Calculated properties

At the r2SCAN+rVV10 level, the (211) surface of ordered chalcopyrite zinc tin phosphide shows a surface energy per unit area of 0.99 J/m2. At the DFT (r2SCAN) level, the (0001) surface of TiCu5 in P-62m shows a surface energy per unit area of 1.61 J/m2. According to DFT (r2SCAN), the (010) surface of Sc₂Ge₃ in Immm, orthorhombic has a surface energy per unit area of 0.89 J/m2. According to DFT (r2SCAN), the (30-1) surface of Sc₄Pd₂In₅ in P2/m, monoclinic has a surface energy per unit area of 1.21 J/m2. At the r2SCAN+rVV10 level, the (01-1) surface of CuS₂Br₆ in P-1, triclinic shows a surface energy per unit area of 0.18 J/m2. At the DFT (r2SCAN) level, the (221) surface of Zr₈O₃N₂ in C2/m, monoclinic shows a surface energy per unit area of 1.80 J/m2. According to DFT (r2SCAN), the (10-11) surface of HfTiZnN in P6₃mc, hexagonal has a surface energy per unit area of 1.82 J/m2. At the DFT (r2SCAN) level, the (100) surface of Mg₃Ti₂O₇ in Cmc2₁, orthorhombic shows a surface energy per unit area of 1.22 J/m2. According to DFT (r2SCAN), the (100) surface of CsGaS₃ in P2₁/c, monoclinic has a surface energy per unit area of 0.14 J/m2. According to r2SCAN+rVV10, the (0001) surface of Mg₂In₂SeS₄ in P-3m1, trigonal has a surface energy per unit area of 0.13 J/m2. According to DFT (r2SCAN), the (01-15) surface of Ti₄C₃O in R-3m, rhombohedral has a surface energy per unit area of 1.91 J/m2. At the DFT (r2SCAN) level, the (100) surface of Bi2O3 in Pccn shows a surface energy per unit area of 0.21 J/m2. According to r2SCAN+rVV10, the (102) surface of monocalcium aluminate in P2₁/m, monoclinic has a surface energy per unit area of 1.49 J/m2. At the r2SCAN+rVV10 level, the (010) surface of CdBeS₂ in Pna2₁, orthorhombic shows a surface energy per unit area of 0.62 J/m2. According to DFT (r2SCAN), the (021) surface of BaRh₂Si₉ in C2/c, monoclinic has a surface energy per unit area of 1.20 J/m2. According to DFT (r2SCAN), the (100) surface of AgGaCr₄S₈ in F-43m, cubic (remark: may be polar) has a surface energy per unit area of 0.72 J/m2. According to r2SCAN+rVV10, the (001) surface of AgCuAl₂S₄ in I-42m, tetragonal has a surface energy per unit area of 0.78 J/m2. According to DFT (r2SCAN), the (100) surface of TaAl in P4/mmm, tetragonal has a surface energy per unit area of 2.47 J/m2. At the DFT (r2SCAN) level, the (101) surface of TiVW2 in Immm shows a surface energy per unit area of 3.08 J/m2. According to DFT (r2SCAN), the (21-34) surface of Y₃InO₆ in R-3, rhombohedral has a surface energy per unit area of 1.33 J/m2. According to DFT (r2SCAN), the (01-11) surface of In₂Te in P-3m1, trigonal has a surface energy per unit area of 0.23 J/m2. According to DFT (r2SCAN), the (11-1) surface of LaPtAu₂ in C2/c, monoclinic has a surface energy per unit area of 1.03 J/m2. At the DFT (r2SCAN) level, the (210) surface of MnPd₂ in Pnma, orthorhombic shows a surface energy per unit area of 1.53 J/m2. According to DFT (r2SCAN), the (120) surface of praseodymium gallate in Pnma, orthorhombic has a surface energy per unit area of 1.42 J/m2.